Simulation summary

According to PBEsol, Al<sub>3</sub>AuIn<sub>2</sub>Se<sub>8</sub> [No. 81] has a hole eff. mass (directional harmonic avg.) of 0.836 m_e and a median of the energy distribution of optical transitions of 4.448 eV.
At the PBEsol level, CoRhRu<sub>6</sub> [No. 200] shows a spectral reflectance at 589 nm of 79.58 %, a real part of the complex refractive index at 589 nm of 1.940, a 589 nm extinction coefficient of 5.419, a real part of the complex refractive index at 193 nm of 0.733 and a 193 nm extinction coefficient of 2.477.
At the vdW-DF-cx level, PdSeTe [No. 164] (remark: doubtful: it includes the strain energy of another functional's geometry) shows an E<sub>f</sub> of -0.3 eV/atom.
At the rMS-RPBEl level, TaAsSe [P4/nmm] shows a DOS near E<sub>F</sub> (about ±0.2 eV) of 0.680 states/eV per atom.